Calculated properties

| formula | symmetry | system | method | remark | result |
|---|---|---|---|---|---|
| the reaction HI* + O* → OH* + I* on Al-terminated Al3Ta(110) | - | - | optB88-vdW//rev-vdW-DF2 | the same calculation in rev-vdW-DF2 missed its lab check; the path may rise further; only an estimate, as no saddle converged; the top lies below the separated reactants or products | transition-state energy relative to the separately adsorbed reactants -0.01 eV |
| amorphous In-Ga-Zn oxide (In:Ga:Zn = 2:1:2) | - | In atom (neighbours O at 2.07, 2.19, 2.26 and 2.61 Å; nearest metal Zn at 2.89 Å; 2.74 Å from the defect) with the most spin in its sphere at an O vacancy holding one H (charge 0; as H on metal; the missing O was bonded to 1 In, 1 Ga and 1 Zn; nearest metals Ga at 1.8 Å, Zn at 1.9 Å, In at 2.7 Å, Zn at 3.0 Å and Zn at 3.3 Å) | LAK on r2SCAN geometries | not checked against measurements; a learned potential made the glass; it may ionize in a larger cell; the isotropic part lacks core polarization; this form is never the stable one in HSE06 | isotropic hyperfine parameter a for In-115 6950 MHz; ¹¹⁵In A-tensor principal value (smallest by absolute value) 6859 MHz; ¹¹⁵In hyperfine coupling tensor principal component (intermediate in magnitude) 6864 MHz; principal hyperfine parameter Aii of ¹¹⁵In (largest in magnitude) 7127 MHz |
| SF6 on hydroxylated hexagonal La2O3(0001) at 10.0 OH nm⁻² | - | 0.83 intact molecules per nm² | r2SCAN+rVV10 | one of several forms of this termination; the surface is metastable, as it has a lower form; at best metastable, as a reacted form is lower in r2SCAN+rVV10 | distortion energy of the surface on adsorption 0.01 eV; adsorbate distortion energy 0.00 eV; interaction energy of the deformed adsorbate and surface -0.39 eV; nonlocal correlation contribution to the adsorption energy (dispersion) -0.29 eV |
| decomposition of adsorbed RuH(PF2)2(PF3)2 to adsorbed RuH(PF2)(PF3)2 and adsorbed PF2 on the Ru(0001) surface | - | - | rev-vdW-DF2 | this method missed its lab check; a bond is so stretched that an adsorbate may be little more than its pieces; the saddle has no imaginary mode on a rigid slab; the path may not begin at the reactant's pose | intrinsic activation energy of the surface step, from the adsorbed reactant 0.15 eV |
| MgO | Fm-3m | P on O's site, net spin 1 μB at charge 0 and 0 μB at charge -1 | r2SCAN meta-GGA | this method missed its lab check | acceptor level (0/-) above Ev 2.49 eV; acceptor level (0/-) below Ec 3.20 eV |
| clean tungsten (110) surface | - | MoO2Cl2 adsorbed, A = 1.13 nm² per cell | r2SCAN+rVV10 | the adsorbed molecule has a nearly broken bond | supercell dipole moment change due to adsorption, positive when the positive end points to the vacuum 0.14 e Å; ΔΦ -0.24 eV; ZPE correction to the adsorption energy 0.00 eV; harmonic adsorption entropy at 250 °C and 1 bar -193 J/(mol K) |
| bare Mo(110) | - | ordered monolayer of the thiol C8H18S (R-SH → RS* + ½ H2, R = octyl) | optB88-vdW on rev-vdW-DF2 geometries | this kind of calculation missed its lab check | most favourable monolayer density in terms of energy per molecule (of 3.58, 4.09 and 4.77) 3.58 molecules/nm² |
| alpha-Al2O3 | R-3c | Si on Al's site next to a vacancy of O, charge -2, spin 1/2, about C1 symmetry, nucleus: O with 4 Al at 1.85 to 1.97 Å, 2.96 Å from the atom with the most spin | r2SCAN on HSE06 geometries | - | eQV_zz/h at the ¹⁷O nucleus 1.80 MHz; spin density integrated over the atom's Voronoi cell 0.035 electrons |
| monoclinic (P21/c) ZrO2 with Ga on 12.5% of the cation sites and compensating vacancies on 3.12% of the O sites | - | clamped to the polar phase's (001) plane at 0% biaxial strain, in its own lowest orientation, one quasi-random Zr28Ga4O62 cell | r2SCAN+rVV10 | - | cell volume normalised by the number of cation sites 34.28 Å³; (σxx + σyy)/2 with z along the plane normal, tensile positive 1.2 GPa |
| gas-phase dissociative ionization e⁻ + Mg(vinyl)Cl → Mg(vinyl) + Cl⁺ + 2 e⁻ | - | - | ωB97M-V//ωB97X-D3(BJ) | not checked against measurements | thermodynamic threshold energy at 0 K 17.94 eV |
| amorphous oxide with a metal composition of In:Ga:Zn = 5:1:3 | - | O atom (bonded to 4 In; 3.72 Å from the defect) at an O vacancy (charge 0; the missing O was bonded to 2 In, 1 Ga and 1 Zn; nearest metals In at 1.6 Å, In at 2.0 Å, Zn at 2.5 Å, Ga at 2.8 Å and Zn at 3.6 Å) | LAK on r2SCAN geometries | such values missed their lab check; a learned potential made the glass; the sign means little, as η is near 1 | ¹⁷O C_Q -2.18 MHz |
| adsorbed CHCHCHCHCHCHCHC on Al-terminated θ-CuAl2(001) | - | - | optB88-vdW//rev-vdW-DF2 | the same calculation in rev-vdW-DF2 missed its lab check | reaction energy of formation from gaseous CH4 and gaseous H2 8.16 eV |
| gas-phase reaction In(iPr)3 → InH(iPr)2 + propene | - | - | ωB97M(2)//PBE0-D3(BJ) | not checked against measurements | single-step enthalpy barrier at 298 K 139.2 kJ mol⁻¹ |
| Al | Fm-3m, #225 | defect pair of interstitial oxygen and off-center fluorine substituting for aluminum, 108-site supercell, F–O distance 3.21 Å, no shared host neighbors, F coordinated by 3 Al and O by 3 Al | RPBE on rescaled r2SCAN geometries | not checked against measurements; takes r2SCAN's k-mesh correction, which is too large for this functional; may include binding to the vacancy beside F; the interaction reaches far, so further shells and periodic images may matter | binding energy Eb (positive values indicate an attractive interaction) 0.262 eV |
| Si substituting for Rh at the Σ3 (112)[1-10] symmetric tilt grain boundary in RhAl with the CsCl structure | - | segregation site: most compressed Rh, boundary area per solute atom = 0.87 nm² | r2SCAN meta-GGA | not checked against measurements | segregation energy relative to a substitutional site in bulk RhAl (negative = favorable segregation) -0.27 eV |
| gas-phase protolytic ligand exchange between Zn(C2H5)2 and (CH3)2NNH2 forming Zn(CH3N(CH3)NH)(C2H5) and C2H6 | - | - | transition-state theory with Eckart tunneling on PW6B95-D3(BJ)//ωB97X-D3(BJ) | the same calculation in ωB97M-V missed its lab check on rates | log10 k at 100 °C (high-pressure limit, k in cm³ molecule⁻¹ s⁻¹) -27.7; log10 k at 200 °C (high-pressure limit, k in cm³ molecule⁻¹ s⁻¹) -25.3; log10 k at 300 °C (high-pressure limit, k in cm³ molecule⁻¹ s⁻¹) -23.6; log10 k at 400 °C (high-pressure limit, k in cm³ molecule⁻¹ s⁻¹) -22.4 |
| NH2NH adsorbed on Rh(111) already carrying 3.0 CH2CHCH2 adsorbates per square nanometre | - | in-plane cell area 1.01 nm² | rev-vdW-DF2 | - | d(N_ads–Rh_surf), shortest 2.08 Å; adsorbate N–H bond length 1.03 Å; N–N bond length in the adsorbate 1.45 Å |
| amorphous SiO2 with 4.1 OH per nm² | - | reaction O-H* + O-SiCl3* → (O)2SiCl2* + HCl (later ligand exchange; following O-H* + SiCl4 → O-SiCl3* + HCl; the grafted Si is bonded to one O of the surface), 1.45 nm² cell | ωB97M-V//r2SCAN+rVV10 | not checked against measurements; one patch of a glass that a learned potential made | reaction energy with products at infinite separation 0.32 eV; surface reaction energy excluding product desorption 0.10 eV; energy of desorption of the gaseous product 0.22 eV |
| gas-phase ion-pair formation e⁻ + RhCp(CO)(SMe2) → RhCp(CO)⁻ + Me2S⁺ + e⁻ | - | - | PBE0-D3(BJ)//ωB97X-D3(BJ) | not checked against measurements | thermodynamic threshold energy at 0 K 8.74 eV |
| amorphous oxide with a metal composition of In:Ga:Zn = 1:4:1 | - | Ga atom (with a share of the trapped electrons; neighbours O at 1.92, 1.94 and 1.96 Å; nearest metal In at 2.74 Å; 1.7 Å from the defect) at an O vacancy holding one H (charge -1; as H on metal; the missing O was bonded to 1 In and 2 Ga; nearest metals Ga at 1.7 Å, In at 1.8 Å, Ga at 2.3 Å, Ga at 3.2 Å and Ga at 3.3 Å) | r2SCAN ΔSCF | not checked against measurements; a learned potential made the glass; metals trap two of the electrons, and in HSE06 such forms are almost never as stable as charge +1; without the cell's charged background, about 0.2 eV higher per unit of positive charge | gallium 2p core-level binding energy minus its mean value in the film without defects -0.55 eV |
| 4H-SiC | - | F–vacancy defect pair (F_C–V_C), global-minimum configuration found for each charge state | HSE06 hybrid DFT | not checked against measurements | hydrostatic strain-induced shift in formation energy for charge state q = -1 at ΔV/V = -1.5%, with EF at the valence band maximum 69 meV; hydrostatic strain-induced shift in formation energy for charge state q = -1 at ΔV/V = +1.5%, with EF at the valence band maximum -85 meV; E_form(ε_biax = -2%) − E_form(ε_biax = 0), (001) plane, q = -1, EF = EV -18 meV; E_form(ε_biax = +2%) − E_form(ε_biax = 0), (001) plane, q = -1, EF = EV -387 meV; change in defect formation energy at -1% strain under uniaxial stress along [100] for charge state -1, most favorable orientation, Fermi level at the VBM -99 meV; change in defect formation energy at +1% strain under uniaxial stress along [100] for charge state -1, most favorable orientation, Fermi level at the VBM -163 meV |
| hydrogen interstitial at the coincident-site interface joining B20 CoSi(001) to the Ti-terminated TiN(111) face | - | 1 solute per 1.15 nm², 6:15 surface unit cell match, twist angle 0°, TiN strain 1.5% and -2.4% | RPBE | not checked against measurements; an idealized interface, with no sites tried inside the TiN; the interface was relaxed in a higher electronic state | minimum segregation energy over all sites, referenced to an interstitial site in bulk CoSi (negative = attractive) -0.99 eV |
| wurtzite AlN with P on 2.08% of the anion sites | - | stress-free, Al48PN47 cell | r2SCAN+rVV10 | - | Bader charge of Al (average) 2.50 e; Bader charge of N (average) -2.50 e; Bader charge of P (average) -2.37 e |
| mono-H-terminated Si(111), one H per top-layer Si | - | etch step (*Si)3SiH + H2O(g) → (*Si)2SiH(OH) + *SiH (H2O breaking the Si-Si back bond), surface area of 1.15 nm² per cell | rev-vdW-DF2//r2SCAN+rVV10 | not checked against measurements | binding energy of the reactant on the surface before reaction (negative if bound) -0.10 eV; reaction energy with the separated reactants as the zero of energy 0.15 eV |
| gas-phase dissociative electron attachment e⁻ + WEtF5 → WEtF4⁻ + F | - | - | ωB97M-V//ωB97X-D3(BJ) | not checked against measurements | thermodynamic threshold energy at 0 K 2.23 eV |
| amorphous HfO2 surface with an OH density of 6.7 nm⁻² | - | reaction MoCl5 → MoCl4* + Cl* at a full inhibitor layer of 3-hexyne (bound by hexyne + H* → C6H11*; 2.5 per nm²), A = 1.19 nm² per cell | r2SCAN+rVV10 | not checked against measurements; an unconfirmed saddle; includes a rearrangement of the surface; one patch of a glass that a learned potential made | ΔE‡ relative to the separated reactants -0.23 eV; ETS(inhibited) − ETS(uninhibited), each at its best site 2.35 eV |
| bare Si(001)-2×1 surface | - | reaction PH3(g) → PH2* + H* (dissociative adsorption) at the two atoms of one dimer (bare Ge and bare Ge), A = 2.36 nm² per surface cell | HSE06-D3(BJ)//r2SCAN+rVV10 | not checked against measurements | reaction energy with the separated reactants as the zero of energy, to the product -1.72 eV |
| initially clean monoclinic ZrO2(-111) with 0.8 × 10¹⁴ O atoms per cm² replaced, each by 2 Br atoms | - | surface area of 1.33 nm² per cell | r2SCAN+rVV10 | - | mean net atomic charge (Bader) of added Br with 2 Zr neighbours -0.67 e; mean Br-Zr bond distance for added Br coordinated to 2 Zr 2.861 Å |
| Si3N4 | P63/m | cleavage on the (10-11) plane, β-Si3N4-type structure, cut between atomic planes 0.26 Å apart, with N outermost on both sides | r2SCAN+rVV10 on r2SCAN geometries | not checked against measurements; may depend on the slab's thickness | relaxed cleavage energy (sum over both faces, 1×1 cell) 6.60 J m⁻² |
| phosphorus impurity at the CSL Σ5 (210)[001] symmetric tilt boundary in fcc copper | - | Γ = 1/0.86 atoms/nm² | RPBE | only its sign in r2SCAN was checked against measurements | ΔW_sep per solute atom (Rice-Wang), as-cleaved solute site, negative for embrittlement -0.48 eV |
| isolated neutral C–Sn diatomic system | - | ΔE = E_pair − ΣE_atom, lowest electronic state identified | scalar-relativistic r2SCAN | not checked against measurements | two-body interaction energy at 0.15 Å separation 9861.8 eV; two-body interaction energy at 0.2 Å separation 5775.9 eV; two-body interaction energy at 0.25 Å separation 3607.6 eV; two-body interaction energy at 0.3 Å separation 2365.0 eV; two-body interaction energy at 0.35 Å separation 1627.3 eV; two-body interaction energy at 0.4 Å separation 1168.4 eV |
| gaseous Mn(OH)(CO)3 | - | name: tricarbonyl(hydroxo)manganese | ωB97M-V//ωB97X-D3(BJ) | - | E(cation//cation) − E(cation//neutral) -1.77 eV; energy of the relaxed anion relative to the anion at the neutral geometry -0.49 eV |